Computed values

With r²SCAN, we obtain for Na2TlNbO4 [I-42m, No. 121] (biaxially strained by +2% in the (110) plane) a harmonic mean of the directional hole effective masses of 2.346 m_e, a total energy per atom referenced to zero strain of 1.687 meV atom⁻¹ and an average of the two in-plane principal stresses (tension taken as positive) of 0.934 GPa. With optB88-vdW, we obtain for NiPdSn2S6 [Cm, No. 8] a harmonic mean of the directional hole effective masses of 2.510 m_e. Calculations on BaHfSb2O8 [P-3m1, No. 164] with optPBE-vdW yield a harmonic mean of the directional hole effective masses of 2.850 m_e. Calculations on ScAl3C3 [P63/mmc, No. 194] with r2SCAN+rVV10 (remark: doubtful: the gap is so narrow that the bands may be inverted) yield a harmonic mean of the directional hole effective masses of 0.327 m_e. With vdW-DF-cx, we obtain for C8H2Cl4O4 [C2/m, No. 12] (remark: doubtful) a harmonic mean of the directional hole effective masses of 4.466 m_e. With GGA-PBEsol, we obtain for In5AlAs2P4 [P1, No. 1] a harmonic mean of the directional hole effective masses of 0.155 m_e. Calculations on C7H5BrO2 [P21, No. 4] with HSE06+D3(BJ) (remark: doubtful) yield a harmonic mean of the directional hole effective masses of 2.389 m_e. With r2SCAN+D3(BJ), we obtain for C3H12AlN [R3m, No. 160] (remark: doubtful) a harmonic mean of the directional hole effective masses of 3.510 m_e. Calculations on C6Br6 [P21/c] (+0.75% biaxial strain in the (100) plane) with r2SCAN+D3(BJ)-ATM+SOC yield a harmonic mean of the directional hole effective masses of 2.353 m_e. With WC, we obtain for Sr4Si3O10 [I4/mmm] a harmonic mean of the directional hole effective masses of 1.101 m_e. Calculations on SrMoTeO6 [P312] (on the lattice of SrMnTeO6) with HSE (remark: doubtful) yield a harmonic mean of the directional hole effective masses of 3.218 m_e. With GGA-PBEsol, we obtain for BaYSe2F [P4/mmm, No. 123] a harmonic mean of the directional hole effective masses of 0.403 m_e, a G_VRH of 33.47 GPa, a Hill Young's modulus E_H of 84.77 GPa, an elastic stiffness constant C11 of 128.8 GPa and an elastic stiffness constant C12 of 29.60 GPa.